Calculated properties

harmonic transition-state theory on RPBE//rev-vdW-DF2 predicts that the reaction Al(EtCp)Cl* → AlCl* + (EtCp)* on Al-terminated NiAl(100) (remark: the barrier may be far too high, as the path may not begin at the reactant's lowest pose; no saddle, as the path falls straight to the products) has a log10 of the backward rate constant in s⁻¹ (300 °C, per site at unit coverages) of -0.2.

harmonic transition-state theory on optB88-vdW//rev-vdW-DF2 predicts that cleavage of Si2H6* to 2 SiH3* on Si-terminated tetragonal MoSi2(112) at 19.4 nm⁻² Mo precoverage (lateral cell area: 1.24 nm²) (remark: the same calculation in rev-vdW-DF2 missed its lab check on clean surfaces' barriers; the surface itself rearranges; an adsorbed state may be short-lived; the layer rearranges into a lower form than its reference; the path may rise further; only an estimate, as no saddle converged; further bonds break past the saddle) has a log10 of the backward rate constant in s⁻¹ (300 °C, per site at unit coverages) of -2.1.

harmonic transition-state theory on r²SCAN+rVV10//rev-vdW-DF2 gives SiHCl3* dissociation to SiHCl2* + Cl* on the Co/Si termination of CoSi(100), EtCp-precovered at 1.9 nm⁻² (lateral cell area: 1.56 nm²) (remark: the same calculation in rev-vdW-DF2 missed its lab check on clean surfaces' barriers; DFT didn't follow the whole path; the slab's lower magnetic state isn't used) a log10 of the backward rate constant in s⁻¹ (300 °C, per site at unit coverages) of -1.6.

harmonic transition-state theory on RPBE//rev-vdW-DF2 predicts that HCOOH* dissociation into HCO* and OH* on Cl-precovered Rh(211) (5.6 Cl/nm²) (lateral cell area: 1.07 nm²) (remark: the barrier may be too high, as the path starts above the reactants' lowest state; the layer rearranges into a higher form than its reference, and a lower one may exist) has a log10 of the backward rate constant in s⁻¹ (300 °C, per site at unit coverages) of 5.4 and a log10 of the reaction probability per collision from the gas (300 °C, if the layer doesn't block it) of -18.8.

harmonic transition-state theory on RPBE//rev-vdW-DF2 gives the reaction Si3H8* → SiH3SiH2SiH2* + H* on Ni-terminated δ-Ni2Si(100) (axes b < a < c) precovered with 2.9 CH2CHCH2 per nm² (1.05 nm² cell) (remark: the layer rearranges into a higher form than its reference, and a lower one may exist; an adsorbate has partly split) a log10 of the backward rate constant in s⁻¹ (300 °C, per site at unit coverages) of 9.4.

harmonic transition-state theory on rev-vdW-DF2 gives the reaction TiCpCl3* + SiH3* → TiCpCl2* + SiH3Cl* on Si-terminated C49-TiSi2(021) (axes a < c < b) (remark: this method missed its lab check on barriers; the surface itself rearranges; only an estimate, as no saddle converged) a log10 of the backward rate constant in s⁻¹ (300 °C, per site at unit coverages) of -3.1.

harmonic transition-state theory on RPBE//rev-vdW-DF2 gives scission of surface-bound Mo(C6H6)2 into surface-bound Mo(C6H6) and C6H6 on Mo(110) (remark: an adsorbate's ring lies on the surface, and has nearly left its metal; the path may rise further; only an estimate, as no saddle converged) a log10 of the backward rate constant in s⁻¹ (300 °C, per site at unit coverages) of -9.9.

harmonic transition-state theory on r²SCAN+rVV10//rev-vdW-DF2 predicts that the dissociation of Mo(NH3)Br* into MoBr* and NH3* on Mo/N-terminated β-Mo2N(001) (remark: the same calculation in rev-vdW-DF2 missed its lab check on barriers; the program warned about an electronic state) has a log10 of the backward rate constant in s⁻¹ (300 °C, per site at unit coverages) of 7.5.

harmonic transition-state theory on optB88-vdW//rev-vdW-DF2 predicts that the reaction HCHO* → CH2* + O* on Ru(0001) precovered with 5.9 C2H5 per nm² (1.02 nm² cell) (remark: the same calculation in rev-vdW-DF2 missed its lab check on clean surfaces' barriers; the layer rearranges into a higher form than its reference, and a lower one may exist) has a log10 of the backward rate constant in s⁻¹ (300 °C, per site at unit coverages) of -2.9.

harmonic transition-state theory on r²SCAN+rVV10//rev-vdW-DF2 gives SiH2I2(ad) → SiHI2(ad) + H(ad) on Ni/Si-terminated NiSi(111) precovered with CO at 8.6 × 10¹⁴ cm⁻² (lateral cell area: 1.16 nm²) (remark: the same calculation in rev-vdW-DF2 missed its lab check on clean surfaces' barriers; the surface itself rearranges; the layer rearranges into a higher form than its reference, and a lower one may exist; the barrier may be too low, as DFT didn't follow the whole path) a log10 of the backward rate constant in s⁻¹ (300 °C, per site at unit coverages) of 1.0 and a log10 of the reaction probability per collision from the gas (300 °C, if the layer doesn't block it) of -17.7.

harmonic transition-state theory on rev-vdW-DF2 predicts that the reaction Si3H8* → SiH3SiH2SiH2* + H* on Si-terminated CoSi2(111) precovered with 2.7 Me-amd per nm² (1.49 nm² cell, Me-amd: N,N'-dimethylacetamidinate) (remark: this method missed its lab check on clean surfaces' barriers; the layer rearranges into a lower form than its reference; the layer has a lower arrangement that the search missed) has a log10 of the backward rate constant in s⁻¹ (300 °C, per site at unit coverages) of -0.9.

harmonic transition-state theory on RPBE//rev-vdW-DF2 predicts that the SiH4* → SiH3* + H* elementary reaction on Si-terminated MnP-type RhSi ((011) facet, axes b < a < c) with an Cl precoverage of 8.8 per nm² (lateral cell area: 1.58 nm²) (remark: the saddle is mainly another motion than the bond's breaking) has a log10 of the backward rate constant in s⁻¹ (300 °C, per site at unit coverages) of 1.6.

harmonic transition-state theory on optB88-vdW//rev-vdW-DF2 gives the elementary step SiH3N(C(CH3)(NCH(CH3)2))(CH(CH3)2)* → SiH2N(C(CH3)(NCH(CH3)2))(CH(CH3)2)* + H* over Cu(111) (remark: the same calculation in rev-vdW-DF2 missed its lab check on barriers) a log10 of the backward rate constant in s⁻¹ (300 °C, per site at unit coverages) of 7.3 and a log10 of the reaction probability per collision from the gas (300 °C) of 0.0.

harmonic transition-state theory on rev-vdW-DF2 gives the fragmentation of adsorbed WOCl4 into adsorbed WCl4 and one oxygen adatom on the Si-terminated (112) face of tetragonal WSi2 with silicon predeposited at an areal density of 14.5 atoms/nm² (lateral cell area: 1.24 nm²) (remark: this method missed its lab check on clean surfaces' barriers; the surface itself rearranges; an adsorbed state may be short-lived; the layer rearranges into a lower form than its reference; the barrier may be too high, as the path starts above the reactants' lowest state; the saddle has no imaginary mode on a rigid slab; the search may have missed a lower arrangement of the layer; further bonds break past the saddle) a log10 of the backward rate constant in s⁻¹ (300 °C, per site at unit coverages) of -2.0.

harmonic transition-state theory on r²SCAN+rVV10//rev-vdW-DF2 predicts that formation of cyclo[CH(SiCl)CHCHCHCH]* and Cl* from cyclo[CH(SiCl2)CHCHCHCH]* on the Ti5Si3(0001) facet with Si/Ti termination (remark: the same calculation in rev-vdW-DF2 missed its lab check on barriers; run without spin, with rev-vdW-DF2's change with spin added; the program warned about an electronic state; the path may rise further; only an estimate, as no saddle converged) has a log10 of the backward rate constant in s⁻¹ (300 °C, per site at unit coverages) of 3.0.

harmonic transition-state theory on RPBE//rev-vdW-DF2 predicts that the reaction Ir(EtCp)(chd)* + O* → Ir(cyclo[C(CH2CH2)CHCHCHCH])(chd)* + OH* on Ir(100) (chd: 1,3-cyclohexadiene) (remark: an adsorbate's ring lies on the surface, and has nearly left its metal) has a log10 of the backward rate constant in s⁻¹ (300 °C, per site at unit coverages) of -20.9.